Relaxed structures from a DFT study of interstitial N at the Si core of the Lomer edge dislocation in SiC (F-43m)

They can include metastable forms and reference structures, such as a clean host or a free molecule. Learned potentials proposed many of the starting structures, and made any amorphous part.

The defect in the dipole's cell (C280NSi280, charge +2, net moment 1 μB), relaxed in r2SCAN:
561
Lattice="15.3561 -15.482 -1.5404 15.3562 15.482 1.5401 0 0 12.3218" pbc="T T T"
Si 15.293 -13.824 0.002
C 13.905 -12.651 0.001
C 16.951 -12.724 0.003
Si 15.736 -9.395 0
Si 18.81 -9.436 -0.002
Si 12.73 -9.317 0
Si 9.724 -9.205 0.001
C 14.271 -8.262 0
C 17.307 -8.303 0.001
C 20.419 -8.344 -0.001
C 8.185 -8.19 0.001
C 11.265 -8.203 0.001
Si 6.648 -5.157 0.003
Si 9.723 -5.159 0.001
Si 12.738 -5.077 -0.002
Si 15.74 -4.997 -0.003
Si 18.824 -4.948 -0.001
Si 21.967 -4.874 -0.003
Si 25.119 -4.875 -0.003
C 8.185 -4.167 0.004
C 11.199 -4.061 -0.003
C 5.179 -4.049 0.007
C 14.176 -3.92 -0.006
C 17.223 -3.867 -0.002
C 20.344 -3.793 -0.001
C 26.743 -3.794 -0.001
C 23.543 -3.694 -0.001
Si 7.04 -1.029 0.008
Si 9.344 -1.043 0
Si 4.162 -0.68 0.008
Si 12.227 -0.7 -0.006
Si 1.107 -0.589 0.002
Si 15.273 -0.596 -0.002
Si 18.369 -0.521 -0.001
Si 28.72 -0.519 0
Si 21.556 -0.365 0
Si 25.531 -0.364 0
C 15.047 -14.91 1.542
Si 14.057 -11.563 1.541
Si 17.094 -11.632 1.542
C 18.742 -10.551 1.543
C 15.65 -10.485 1.541
C 12.669 -10.37 1.541
Si 8.185 -7.18 1.542
Si 11.268 -7.184 1.541
Si 14.284 -7.196 1.54
Si 17.321 -7.192 1.54
Si 20.428 -7.191 1.541
Si 23.539 -7.192 1.536
C 6.639 -6.169 1.543
C 9.731 -6.17 1.541
C 12.776 -6.118 1.54
C 15.789 -6.086 1.539
C 18.866 -6.076 1.54
C 21.986 -6.035 1.539
Si 8.188 -3.168 1.545
Si 5.252 -3.009 1.548
Si 11.136 -3.027 1.536
Si 14.068 -2.846 1.531
Si 17.114 -2.768 1.538
Si 20.265 -2.667 1.539
Si 26.823 -2.667 1.539
Si 23.544 -2.535 1.539
C 9.614 -2.05 1.538
C 3.92 -1.76 1.545
C 12.481 -1.791 1.521
C 15.486 -1.685 1.536
C 18.573 -1.618 1.539
C 28.518 -1.616 1.54
C 21.778 -1.482 1.54
C 25.31 -1.482 1.54
Si 10.251 1.394 1.542
Si 3.012 1.591 1.542
Si 13.377 1.576 1.536
Si 16.442 1.654 1.539
Si 19.449 1.756 1.54
Si 27.638 1.758 1.541
Si 22.256 2.087 1.541
Si 24.83 2.087 1.541
C 4.752 2.662 1.545
C 11.631 2.651 1.532
C 14.783 2.754 1.538
C 17.826 2.83 1.54
C 20.704 3.051 1.541
C 26.382 3.051 1.541
C 23.543 3.324 1.541
Si 6.6 5.994 1.505
Si 9.764 5.985 1.499
Si 12.913 6.039 1.534
Si 15.99 6.086 1.538
Si 18.997 6.165 1.541
Si 22.002 6.277 1.541
C 8.184 7.119 1.532
C 11.303 7.131 1.535
C 14.418 7.175 1.539
C 17.456 7.221 1.541
C 20.461 7.28 1.542
Si 18.996 10.414 1.544
Si 12.905 10.532 1.539
Si 15.994 10.49 1.541
C 14.509 11.617 1.541
C 17.561 11.574 1.543
C 6.775 -2.027 1.554
Si 6.183 1.444 1.555
C 8.16 2.422 1.58
Si 8.165 3.842 2.779
C 10.627 0.29 3.037
Si 15.276 -13.825 3.083
C 13.894 -12.651 3.082
C 16.918 -12.721 3.084
Si 15.734 -9.394 3.082
Si 18.808 -9.434 3.085
Si 12.729 -9.317 3.081
Si 9.724 -9.204 3.082
C 14.269 -8.261 3.081
C 17.305 -8.302 3.082
C 20.42 -8.348 3.081
C 8.184 -8.19 3.082
C 11.265 -8.202 3.081
Si 6.649 -5.158 3.084
Si 9.725 -5.16 3.082
Si 12.739 -5.076 3.08
Si 15.741 -4.997 3.079
Si 18.825 -4.949 3.081
Si 21.967 -4.874 3.08
Si 25.117 -4.876 3.079
C 8.187 -4.167 3.084
C 11.201 -4.059 3.08
C 5.179 -4.049 3.086
C 14.177 -3.918 3.077
C 17.225 -3.868 3.079
C 20.345 -3.794 3.08
C 26.742 -3.795 3.079
C 23.543 -3.695 3.079
Si 7.046 -1.016 3.093
Si 9.375 -1.044 3.078
Si 4.134 -0.696 3.086
Si 12.286 -0.737 3.053
Si 1.095 -0.594 3.082
Si 15.295 -0.603 3.077
Si 18.377 -0.522 3.08
Si 28.715 -0.52 3.081
Si 21.559 -0.365 3.08
Si 25.53 -0.364 3.08
C 5.867 0.385 3.099
C 2.769 0.509 3.085
C 13.634 0.489 3.074
C 16.694 0.567 3.079
C 19.776 0.67 3.08
C 27.315 0.671 3.081
C 22.727 1.069 3.081
C 24.36 1.07 3.081
Si 11.51 3.738 3.067
Si 4.85 3.759 3.075
Si 14.63 3.845 3.077
Si 17.669 3.917 3.08
Si 20.612 4.102 3.081
Si 26.471 4.102 3.081
Si 23.541 4.289 3.081
C 6.574 4.807 3.081
C 9.777 4.787 3.07
C 12.975 4.919 3.077
C 16.074 4.994 3.079
C 19.057 5.112 3.081
C 22.013 5.273 3.081
C 25.07 5.274 3.081
Si 11.293 8.282 3.079
Si 14.405 8.287 3.08
Si 17.444 8.288 3.082
Si 20.459 8.299 3.082
C 9.739 9.444 3.078
C 12.858 9.401 3.08
C 15.939 9.397 3.081
C 18.953 9.369 3.084
Si 14.622 12.718 3.081
Si 17.677 12.654 3.083
C 16.254 13.806 3.082
C 15.044 -14.91 4.623
Si 14.055 -11.563 4.622
Si 17.089 -11.63 4.627
C 15.646 -10.484 4.624
C 18.728 -10.547 4.628
C 12.667 -10.37 4.622
Si 8.185 -7.18 4.622
Si 11.268 -7.184 4.622
Si 14.283 -7.196 4.622
Si 17.32 -7.191 4.623
Si 20.427 -7.193 4.625
Si 23.538 -7.195 4.623
C 6.639 -6.17 4.623
C 9.731 -6.17 4.622
C 12.776 -6.117 4.621
C 15.788 -6.085 4.621
C 18.866 -6.076 4.621
C 21.985 -6.036 4.62
Si 8.19 -3.17 4.623
Si 5.251 -3.01 4.625
Si 11.138 -3.024 4.62
Si 14.07 -2.844 4.619
Si 17.116 -2.769 4.62
Si 20.266 -2.668 4.621
Si 26.822 -2.668 4.62
Si 23.544 -2.535 4.62
C 6.778 -2.028 4.625
C 9.613 -2.045 4.621
C 3.915 -1.764 4.629
C 12.481 -1.785 4.617
C 15.49 -1.686 4.62
C 18.575 -1.618 4.62
C 28.516 -1.616 4.621
C 21.779 -1.483 4.62
C 25.309 -1.482 4.62
Si 10.486 1.252 4.607
Si 2.958 1.587 4.627
C 8.635 1.575 4.592
Si 13.424 1.565 4.614
Si 16.455 1.652 4.619
Si 19.454 1.756 4.621
Si 27.632 1.757 4.621
Si 22.256 2.087 4.621
Si 24.828 2.087 4.621
C 11.691 2.638 4.61
C 4.662 2.677 4.632
C 14.806 2.754 4.618
C 17.833 2.83 4.62
C 20.706 3.051 4.621
C 26.378 3.052 4.621
C 23.542 3.325 4.621
Si 6.605 5.986 4.631
Si 9.735 5.963 4.619
Si 12.905 6.037 4.619
Si 15.987 6.086 4.62
Si 18.995 6.165 4.622
Si 22.001 6.277 4.622
C 8.178 7.115 4.618
C 11.288 7.117 4.616
C 14.413 7.173 4.619
C 17.454 7.22 4.621
C 20.46 7.28 4.622
Si 18.995 10.413 4.624
Si 12.903 10.531 4.62
Si 15.992 10.489 4.622
C 14.507 11.616 4.621
C 17.56 11.573 4.623
Si 5.936 1.381 4.666
N 7.676 2.332 4.892
C 9.741 4.745 6.13
Si 15.292 -13.824 6.163
C 13.903 -12.651 6.162
C 16.948 -12.724 6.164
Si 15.734 -9.394 6.164
Si 18.807 -9.433 6.17
Si 12.729 -9.317 6.162
Si 9.724 -9.205 6.162
C 14.269 -8.261 6.163
C 17.303 -8.3 6.165
C 20.415 -8.342 6.167
C 8.184 -8.19 6.163
C 11.265 -8.203 6.162
Si 6.648 -5.158 6.163
Si 9.724 -5.159 6.162
Si 12.738 -5.075 6.162
Si 15.74 -4.996 6.163
Si 18.824 -4.948 6.163
Si 21.967 -4.875 6.161
Si 25.117 -4.877 6.159
C 8.187 -4.167 6.162
C 11.199 -4.058 6.161
C 5.178 -4.049 6.164
C 14.176 -3.917 6.163
C 17.224 -3.867 6.162
C 20.344 -3.793 6.161
C 26.742 -3.795 6.16
C 23.543 -3.695 6.16
Si 7.029 -1.024 6.163
Si 9.365 -1.046 6.16
Si 4.124 -0.704 6.181
Si 12.277 -0.733 6.176
Si 1.093 -0.593 6.166
Si 15.291 -0.602 6.161
Si 18.375 -0.522 6.161
Si 28.714 -0.52 6.162
Si 21.558 -0.365 6.161
Si 25.529 -0.364 6.161
C 10.599 0.302 6.191
C 5.828 0.355 6.193
C 2.763 0.507 6.168
C 13.624 0.492 6.16
C 16.69 0.568 6.16
C 19.774 0.67 6.161
C 27.313 0.671 6.161
C 22.726 1.07 6.161
C 24.359 1.07 6.161
Si 11.487 3.737 6.156
Si 4.841 3.773 6.182
Si 14.624 3.844 6.159
Si 17.666 3.917 6.161
Si 20.611 4.102 6.162
Si 26.469 4.102 6.162
Si 23.541 4.289 6.162
C 6.541 4.816 6.172
C 12.966 4.914 6.155
C 16.07 4.993 6.16
C 19.055 5.111 6.162
C 22.012 5.273 6.162
C 25.069 5.274 6.162
Si 11.29 8.277 6.158
Si 14.403 8.286 6.16
Si 17.443 8.288 6.162
Si 20.458 8.298 6.163
C 9.738 9.443 6.159
C 12.856 9.399 6.159
C 15.938 9.397 6.162
C 18.952 9.369 6.163
Si 14.62 12.717 6.162
Si 17.673 12.651 6.165
C 16.251 13.805 6.163
Si 8.082 3.694 6.299
C 15.054 -14.909 7.703
Si 14.062 -11.563 7.703
Si 17.106 -11.631 7.705
C 18.747 -10.557 7.705
C 15.655 -10.487 7.703
C 12.671 -10.371 7.702
Si 8.184 -7.18 7.703
Si 11.268 -7.184 7.702
Si 14.283 -7.196 7.703
Si 17.32 -7.191 7.704
Si 20.426 -7.192 7.706
Si 23.54 -7.199 7.7
C 6.639 -6.169 7.703
C 9.731 -6.17 7.702
C 12.775 -6.117 7.702
C 15.788 -6.085 7.703
C 18.865 -6.074 7.704
C 21.986 -6.036 7.701
Si 8.186 -3.17 7.703
Si 5.248 -3.012 7.705
Si 11.131 -3.024 7.703
Si 14.064 -2.842 7.707
Si 17.111 -2.766 7.702
Si 20.264 -2.667 7.701
Si 26.823 -2.667 7.7
Si 23.543 -2.535 7.7
C 6.772 -2.032 7.702
C 9.607 -2.047 7.703
C 3.912 -1.767 7.716
C 12.473 -1.785 7.712
C 15.482 -1.683 7.702
C 18.57 -1.617 7.701
C 28.517 -1.616 7.702
C 21.777 -1.482 7.701
C 25.31 -1.482 7.701
Si 6.181 1.438 7.723
Si 10.216 1.407 7.696
Si 3.011 1.592 7.709
Si 13.364 1.58 7.698
Si 16.437 1.655 7.7
Si 19.447 1.756 7.701
Si 27.637 1.757 7.702
Si 22.255 2.087 7.701
Si 24.829 2.087 7.702
C 8.135 2.425 7.703
C 11.617 2.649 7.696
C 4.746 2.66 7.71
C 14.777 2.753 7.699
C 17.823 2.829 7.701
C 20.702 3.05 7.702
C 26.381 3.051 7.702
C 23.541 3.324 7.702
Si 9.741 5.947 7.704
Si 6.592 5.979 7.724
Si 12.904 6.035 7.698
Si 15.987 6.085 7.701
Si 18.995 6.165 7.702
Si 22.001 6.277 7.703
C 8.177 7.109 7.698
C 11.289 7.115 7.691
C 14.413 7.173 7.699
C 17.454 7.22 7.702
C 20.46 7.28 7.703
Si 18.994 10.413 7.703
Si 12.903 10.53 7.699
Si 15.991 10.489 7.703
C 14.507 11.616 7.701
C 17.559 11.573 7.705
Si 15.299 -13.823 9.243
C 13.908 -12.652 9.243
C 16.957 -12.724 9.244
Si 15.738 -9.396 9.243
Si 18.816 -9.437 9.243
Si 12.73 -9.317 9.242
Si 9.724 -9.205 9.242
C 14.272 -8.263 9.242
C 17.309 -8.304 9.243
C 20.426 -8.349 9.243
C 8.184 -8.19 9.243
C 11.265 -8.203 9.242
Si 6.647 -5.157 9.244
Si 9.722 -5.159 9.243
Si 12.736 -5.076 9.242
Si 15.738 -4.996 9.243
Si 18.823 -4.946 9.242
Si 21.967 -4.873 9.239
Si 25.119 -4.875 9.237
C 8.184 -4.167 9.244
C 11.197 -4.059 9.242
C 5.178 -4.05 9.245
C 14.173 -3.918 9.244
C 17.221 -3.865 9.242
C 20.343 -3.792 9.241
C 26.743 -3.794 9.24
C 23.543 -3.694 9.24
Si 7.037 -1.031 9.248
Si 9.339 -1.041 9.243
Si 12.221 -0.695 9.242
Si 1.106 -0.589 9.245
Si 15.269 -0.595 9.24
Si 18.367 -0.52 9.241
Si 28.719 -0.519 9.242
Si 21.555 -0.364 9.241
Si 25.531 -0.364 9.241
C 10.489 0.371 9.242
C 2.784 0.512 9.247
C 13.589 0.505 9.239
C 16.674 0.571 9.241
C 19.767 0.671 9.241
C 27.318 0.672 9.242
C 22.725 1.069 9.242
C 24.359 1.069 9.242
Si 11.477 3.759 9.238
Si 14.618 3.847 9.24
Si 17.664 3.917 9.241
Si 20.61 4.102 9.242
Si 26.472 4.102 9.242
Si 23.541 4.289 9.242
C 6.583 4.789 9.246
C 9.774 4.775 9.234
C 12.972 4.917 9.238
C 16.069 4.992 9.241
C 19.055 5.11 9.242
C 22.012 5.273 9.242
C 25.07 5.273 9.242
Si 11.291 8.277 9.236
Si 14.404 8.286 9.24
Si 17.444 8.288 9.242
Si 20.458 8.299 9.243
C 9.739 9.443 9.238
C 12.858 9.4 9.238
C 15.939 9.397 9.242
C 18.953 9.369 9.244
Si 14.621 12.717 9.242
Si 17.673 12.651 9.249
C 16.252 13.805 9.245
Si 4.158 -0.682 9.252
C 5.885 0.381 9.256
Si 8.175 3.588 9.258
Si 4.885 3.768 9.251
C 15.056 -14.908 10.783
Si 14.063 -11.563 10.783
Si 17.107 -11.631 10.783
C 18.75 -10.557 10.784
C 15.656 -10.488 10.783
C 12.671 -10.371 10.782
Si 8.184 -7.18 10.783
Si 11.267 -7.185 10.782
Si 14.284 -7.197 10.781
Si 17.322 -7.193 10.781
Si 20.429 -7.191 10.775
Si 23.542 -7.192 10.77
C 6.639 -6.169 10.784
C 9.73 -6.171 10.783
C 12.776 -6.119 10.781
C 15.79 -6.088 10.781
C 18.866 -6.075 10.781
C 21.987 -6.034 10.779
Si 8.185 -3.169 10.785
Si 5.249 -3.011 10.787
Si 11.127 -3.022 10.781
Si 14.054 -2.835 10.78
Si 17.107 -2.765 10.781
Si 20.262 -2.667 10.781
Si 26.824 -2.667 10.78
Si 23.544 -2.535 10.78
C 6.77 -2.036 10.789
C 9.607 -2.046 10.782
C 3.923 -1.757 10.79
C 12.456 -1.769 10.778
C 15.475 -1.679 10.78
C 18.567 -1.616 10.781
C 28.52 -1.615 10.782
C 21.776 -1.482 10.781
C 25.311 -1.482 10.781
Si 6.214 1.438 10.794
Si 10.16 1.43 10.781
Si 3.028 1.595 10.786
Si 13.346 1.588 10.778
Si 16.43 1.656 10.78
Si 19.445 1.757 10.781
Si 27.64 1.758 10.782
Si 22.255 2.087 10.782
Si 24.83 2.087 10.782
C 8.18 2.405 10.79
C 4.768 2.659 10.788
C 11.602 2.652 10.777
C 14.77 2.753 10.779
C 17.82 2.829 10.781
C 20.702 3.05 10.782
C 26.382 3.05 10.782
C 23.542 3.324 10.782
Si 6.611 5.961 10.777
Si 9.754 5.954 10.769
Si 12.909 6.039 10.777
Si 15.988 6.086 10.781
Si 18.996 6.165 10.782
Si 22.001 6.277 10.783
C 8.185 7.111 10.778
C 11.298 7.125 10.776
C 14.417 7.175 10.78
C 17.455 7.22 10.782
C 20.46 7.28 10.783
Si 18.995 10.413 10.784
Si 12.904 10.531 10.779
Si 15.993 10.489 10.783
C 14.508 11.617 10.782
C 17.559 11.573 10.787
C 5.893 0.387 12.339
C 10.496 0.367 12.315
C 2.786 0.513 12.326
C 13.593 0.503 12.317
C 16.677 0.57 12.32
C 19.768 0.671 12.321
C 27.319 0.672 12.322
C 22.726 1.069 12.322
C 24.36 1.069 12.322
Si 8.184 3.601 12.292
Si 4.886 3.768 12.321
Si 11.485 3.76 12.311
Si 14.622 3.847 12.318
Si 17.665 3.917 12.321
Si 20.611 4.102 12.322
Si 26.472 4.102 12.322
Si 23.542 4.289 12.322
C 6.587 4.793 12.321
C 9.782 4.785 12.314
C 12.976 4.919 12.318
C 16.071 4.993 12.321
C 19.056 5.111 12.322
C 22.013 5.273 12.323
C 25.07 5.273 12.322
Si 11.297 8.285 12.312
Si 14.406 8.288 12.32
Si 17.445 8.288 12.323
Si 20.459 8.299 12.324
C 9.742 9.446 12.318
C 12.861 9.403 12.32
C 15.94 9.398 12.323
C 18.954 9.37 12.325
Si 14.624 12.719 12.322
Si 17.68 12.657 12.326
C 16.257 13.808 12.324
